Computed values

Calculations on Ti$_{3}$Se$_{5}$Te (P3m1, no. 156) with BEEF-vdW yield a calculated E$_{g}$ of 0.00 eV.